Formula & System & Theory & Remark & Mixing enthalpy ΔH$_{mix}$ with respect to Ga$_2$TeSe and Ga$_2$SSe in the same 2D structure [meV per atom] \\
\hline
Ga$_6$TeS$_2$Se$_3$ & isolated sheet & PBEsol+D3 & doubtful: it includes the strain energy of another functional's geometry & -12.93 \\